DFT results

With HSE06, we obtain for LiCuS (lithium copper sulfide) in No. 15 a formation energy from the elements of -0.9 eV per atom.
Calculations on Sr2Ca5N10 (strontium calcium nitride) in No. 12 with r²SCAN yield a formation energy from the elements of -0.7 eV per atom.
With r²SCAN+rVV10, we obtain for CsLaCu2Se4 (cesium lanthanum copper selenide) in No. 7 a formation energy from the elements of -1.1 eV per atom.
With PBE, we obtain for CaCrF4 in I4/mcm a formation energy from the elements of -3.1 eV per atom.